Computed values

## Hf4PdCu [P4/mmm], (110) surface, 11.2 Å film
PBEsol results
density of states within about 0.2 eV of the Fermi level: 0.773 states/eV per atom

## Heusler ScPd2In [Fm-3m], (110) surface, 6.9 Å film
PBEsol results
density of states within about 0.2 eV of the Fermi level: 0.627 states/eV per atom